DFT results

## Ni2Ge3Si in Aem2, at 6 GPa
DFT-LDA results
computed VBM–CBM gap: 0.00 eV

## Ca2Ag7AuP4 in Pm, -1.2% biaxial strain in the (001) plane
SevenNet-l3i5 (machine-learned potential) results
V/N: 19.0 A^3/atom